Calculated properties

Al₂GaP₃ in Cc, +1.2% biaxial strain in the (010) plane
functional: GFN1-xTB (tight binding)
energy relative to the unstrained cell: 2.707 meV/atom
mean in-plane stress, positive in tension: 1.658 GPa

Hg₃Cd₂ZnS₃Te₃ in Cm, -1% biaxial strain in the (001) plane
functional: PET-OMat-S (machine-learned potential)
energy relative to the unstrained cell: 1.491 meV/atom
mean in-plane stress, positive in tension: -0.801 GPa

anti-CdCl2-type cesium oxide, -1.2% biaxial strain in the (0001) plane
functional: PBEsol+D3(BJ)
energy relative to the unstrained cell: 1.005 meV/atom
mean in-plane stress, positive in tension: -0.398 GPa

BN (boron nitride), two-dimensional crystal, +1% biaxial strain in its plane
functional: non-SCC DFTB+LJ (tight binding)
energy relative to the unstrained cell: 6.246 meV/atom
mean in-plane stress, positive in tension: 3.523 N/m

TiWO₄ in Cmmm, -0.5% uniaxial strain along [001]
functional: MACE-MPA-0 (machine-learned potential)
remark: doubtful: it relaxed to a cell whose proportions differ from the given one's by over 8%
energy relative to the unstrained cell: 0.190 meV/atom
uniaxial stress, positive in tension: -1.054 GPa

rock-salt AgBr in Fm-3m, +1% biaxial strain in the (111) plane, other dimensions held
functional: AM05
energy relative to the unstrained cell: 1.310 meV/atom
mean in-plane stress, positive in tension: 0.871 GPa

ordered GaSe₀.₂₅S₀.₇₅ in P3m1, -1.6% biaxial strain in the (0001) plane
functional: LDA
energy relative to the unstrained cell: 5.405 meV/atom
mean in-plane stress, positive in tension: -2.406 GPa

TiAl (titanium aluminide) in P4/nmm, +1% uniaxial strain along [110]
functional: RPBE
remark: doubtful
energy relative to the unstrained cell: 0.503 meV/atom